DFT results

Crystal, Symmetry, System, Method, N(E) within ~0.2 eV of EF [states/eV per atom], ⟨vF⟩ [10⁵ m/s], E(ε) − E(0) [meV/atom], Mean in-plane normal stress in the tension-positive convention [GPa]
YNiC2, Amm2, "biaxial ε∥ = -1%, (001) plane", LAK, 0.287, 3.853, 2.400, -2.900